{"compound": "SrCa3Ge2O8", "space_group": "Amm2", "method": "vdW-DF3-opt2", "remark": "doubtful: it includes the strain energy of another functional's geometry", "ΔH_mix relative to Ca2GeO4 (I4/mmm) and Sr2GeO4 (I4/mmm) [meV per atom]": 9.348}